Computed values

At the ωB97M-V//r²SCAN+rVV10 level, HF on F-passivated α-Al2O3(1-102) with 8.2 terminal and 8.2 bridging F per nm² (coverage 0.82 per nm², intact) (remark: not checked against measurements; partly dissociated, with a bond stretched by over 18%; the surface is metastable, as it has a lower form; a bond of the surface opens) shows an E_ads (negative for stable adsorption) of -1.37 eV.
According to r²SCAN+rVV10, wurtzite Al0.833Sc0.083Ga0.083N, 180° domain wall, (11-20) wall plane (the armchair inversion boundary, one random arrangement of 240 sites) (remark: not checked against measurements) has a wall energy of 283 mJ/m² and a mean barrier for uniform one-step translation of the domain wall without kinks or nuclei of 295 mJ/m².
According to RPBE, NiAs-type IrSn has a cell length a of 4.0596 Å and a lattice parameter c of 5.6848 Å. Experiment gives it a = 3.988, c = 5.567 Å (NiAs type).
According to ωB97M-V//ωB97X-D3(BJ), dissociative electron ionisation of isolated Ge(OH)2 (products: Ge(OH), OH⁺, 2 e⁻) (remark: not checked against measurements) has an E_th (thermochemical, 0 K) of 17.49 eV.
According to r2SCAN meta-GGA, a native aluminum interstitial in RhAl [Pm-3m, no. 221] (Al-Rh dumbbell on Rh's site, oriented about ⟨1-10⟩) has a relaxation volume in a 108-site supercell of 27.0 Å3 and a Bader charge on the interstitial Al atom of 1.59 e.
At the RPBE level, an N dangling bond bonded to two Si and one Al, close to the interface of Si3N4 on polar Al0.25Ga0.75N faces (1.2 Å into the amorphous Si3N4 from interface 1, the metal face, (0001), of Al0.25Ga0.75N against Si3N4, total charge 0, reaction: N-H + H′2 → N-H′ + HH′) (remark: one path at one site in one model; an end point may not be fully relaxed; more than one step, with one saddle converged; the path dips below its end; not checked against measurements) shows an activation energy of the reverse reaction of 1.25 eV.
At the DFT (PBEsol) level, P21/c Hf0.5Zr0.5O2 with 12.5% of the cations replaced by Y and 12.5% by Nb (stress-free, one quasi-random Hf12Zr12Y4Nb4O64 cell) (remark: not checked against measurements) shows a mean high-frequency relative permittivity of 5.27.
According to HSE06 on r²SCAN geometries, a Ga atom (bonded to 4 O at 1.81 to 1.87 Å) in amorphous mixed oxide of indium, gallium and zinc in the atomic proportions 3:2:1 (defect-free, quenched sample 1) (remark: such values missed their lab check; a learned potential made the glass) has a nuclear quadrupole coupling constant C_Q of ⁷¹Ga of -16.2 MHz.
According to harmonic transition-state theory on rev-vdW-DF2, the reaction Pt(CH3)3(Cp)* + H* → Pt(CH3)3* + CpH* on Si-terminated PtSi(011) (axes b < a < c) (remark: this method missed its lab check on barriers; the path may rise further; a much lower path may exist; only an estimate, as no saddle converged) has a log10 of the forward rate coefficient in s⁻¹ per surface site at 200 °C, for unit coverages of the reactants of 0.0, a log10 of the forward rate coefficient in s⁻¹ per surface site at 300 °C, for unit coverages of the reactants of 2.0, a log10 of the forward rate coefficient in s⁻¹ per surface site at 400 °C, for unit coverages of the reactants of 3.4 and a log10 of the backward rate constant in site⁻¹ s⁻¹ at 300 °C and unit coverages of -16.7.
At the RPBE//r²SCAN+rVV10 level, AlN(10-10), with one OH on each top Al and one H on each top N, after adsorbing 8.6 HCl per nm² (0.93 nm² cell) (remark: a rebuilt layer, which a real surface needn't reach; the starting surface has a lower form) shows a change in vacuum level on surface modification, aligned to the potential in the slab interior of 1.49 eV.
According to HISS, copper replacing hafnium in monoclinic HfO2 (net spin 2 μB at charge +1 and 1 μB at charge 0) (remark: the same atoms are lower as another defect; the spin is unsure) has a mass-weighted lattice relaxation ΔQ between the +1 and 0 charge states of 3.34 amu^½ Å and a largest atomic displacement between the +1 and 0 charge states of 0.18 Å.
At the PBEsol ΔSCF on HSE06 geometries level, a Hf atom (bonded to 6 O at 1.95 to 2.27 Å; 2.3 Å from the defect's centre; 1.4 Å into the monoclinic HfO2 from the interface) at an O vacancy (charge +2; 1.5 Å into the monoclinic HfO2 from the interface) in a stack of monoclinic HfO2(001)/amorphous SiO2 stack (remark: atoms' shifts narrowly missed their lab check; one small model of the interface; the frozen core made Hf's shifts 21% too large in test molecules) shows a ΔBE (Hf 4f, same atom, with defect minus without) of 0.80 eV, a Hf 4f core-level shift in the initial-state approximation, with respect to the same atom in the absence of the defect of 0.83 eV and a final-state (screening) contribution to the Hf 4f binding energy shift relative to the same atom in the defect-free structure of -0.03 eV.
According to r2SCAN meta-GGA, a complex of boron replacing gallium and the hydrogen interstitial in GaN (charge +1, Cs symmetry, atom: the defect's H, with 1 N as neighbours) has a H···N distance to the nearest acceptor that the N–H bond points toward of 2.38 Å, a donor–acceptor distance d(N···N) for the closest acceptor faced by N–H of 3.24 Å and an angle at H between the donor N and the nearest acceptor (N) that the N-H group faces of 142 deg.
According to DFT (PBEsol), 211 MAX phase Ta2AlC (remark: not checked against measurements) has a ρλ along the a axis at constant λ of 9.91 ×10⁻¹⁶ Ω m², a ρ₀λ product along c (constant mean free path approximation) of 41.5 ×10⁻¹⁶ Ω m² and a (ρ₀λ)_avg, average over transport directions, constant mean free path of 13.3 ×10⁻¹⁶ Ω m².
At the RPBE//rev-vdW-DF2 level, Mo(C6H6)* dissociation into Mo* and C6H6* on O-precovered Mo(110) (10.7 O/nm²) (1.12 nm² cell) (remark: the layer rearranges into a higher form than its reference, and a lower one may exist; the layer has a lower arrangement that the search missed; only an estimate, as no saddle converged) shows a reverse E_a relative to isolated adsorbed products of 0.50 eV.
According to binary-encounter-Bethe (BEB) theory on Hartree-Fock orbitals with an ωB97M-V threshold, gaseous Ge(allyl)Cl3 (name: (allyl)trichlorogermane) (remark: not checked against measurements) has a total electron impact ionisation cross-section at 70 eV of 18.5 Å², a total electron impact ionisation cross-section at 100 eV of 17.9 Å², a total electron impact ionisation cross-section at 200 eV of 14.0 Å², a total electron impact ionisation cross-section at 500 eV of 8.06 Å² and a total electron impact ionisation cross-section at 1000 eV of 4.84 Å².
At the rev-vdW-DF2 level, Al(CH3)3Cl* → Al(CH3)2Cl* + CH3* on Al-terminated Al3Ti(110) (remark: this method puts whole depositions too far uphill; an adsorbate has partly split) shows a ΔE_rxn (species adsorbed separately) of -0.29 eV.
According to r²SCAN+rVV10//rev-vdW-DF2, Si-terminated IrSi(011) slab (axes b < a < c) carrying adsorbed SiI2CH2CHCH2 (remark: the same calculation in rev-vdW-DF2 missed its lab check; some starts fell apart, so it may be short-lived) has an E_f (vs. CH4(g), SiH4(g), HI(g), H2(g)) of -1.27 eV.
At the r2SCAN meta-GGA level, orthorhombic PdGe (r2SCAN structure, axes b < a < c) shows a Sharvin conductance per unit area through the (111) plane of 0.516 ×10¹⁵ S/m².
According to HISS, the carbon interstitial in beta-Ga2O3 [C2/m, no. 12] (net spin 1 μB at charge +1 and 0 μB at charge 0, in a metastable form at charge +1) (remark: one charge is never the lowest (negative U); such barriers missed their lab check, and real ones can be far lower) has a height of the crossing point above the initial-state minimum in the configuration coordinate diagram, electron capture at q = +1 of 0.04 eV and an electron capture barrier from Marcus theory (initial charge state +1) of 0.06 eV.
According to transition-state theory on CCSD(T)//PBE0-D3(BJ), the gas-phase reaction AlMe2(OEt) → AlHMe2 + MeCHO (remark: not checked against measurements; the saddle lies below the separated products) has a lg(k∞/s⁻¹) at T = 200 °C of -5.4, a lg(k∞/s⁻¹) at T = 300 °C of -2.1 and a lg(k∞/s⁻¹) at T = 400 °C of 0.2.
At the HSE06-D3//r²SCAN+rVV10 level, Zr(NMe2)4 adsorbed on hydroxylated wurtzite ZnO(10-10), with 3.0 terminal OH, 3.0 bridging OH and 3.0 H2O per nm² (coverage 0.75 per nm², intact) (remark: not checked against measurements; the gap nearly closes, so it's sensitive to the cell and method; at best metastable, as a reacted form is lower in r2SCAN+rVV10; a bond of the surface opens) shows an E_ads (negative for stable adsorption) of -1.35 eV.
According to LAK ΔSCF on r²SCAN geometries, a Hf atom (bonded to 6 O at 2.04 to 2.42 Å; 2.7 Å into the orthorhombic Hf0.5Zr0.5O2 from the electrode's outer plane that the polarization points away from) in a stack of o-phase Hf0.5Zr0.5O2 MIM stack with TiN(111) as both electrodes (remark: atoms' shifts narrowly missed their lab check; one small model of the interface; the stack's own moments are left out; a final state screened by an electron from the metal, up to 1 eV under the poorly screened one; the oxide's binding energies are probably too high) has a Hf 4f core-level shift relative to the free HfF4 molecule (solid BE from E_F, molecular BE from E_vac) of -8.58 eV.
According to binary-encounter-Bethe (BEB) theory on Hartree-Fock orbitals with an ωB97M-V threshold, gaseous BrF3 (name: bromine trifluoride) (remark: not checked against measurements) has a σ_max (total electron-impact ionization) of 6.02 Å² and an incident electron energy at maximum ionization cross section of 110 eV.